Calculated properties

Q: What does ωB97X-D3(BJ) give for gaseous SnH3(OH) (name: trihydrido(hydroxo)tin)?
A: The maximum bond angle θ(H-Sn-O) is 108 degrees.